crystal; symmetry; functional; result
Tl₈Mo₃O₂₄Se; P1; DFT (r2SCAN); average volume per atom 13 Å3/atom
BeCdTe₂; Pna2₁; r²SCAN+rVV10; formation energy from the elements -0.5 eV atom⁻¹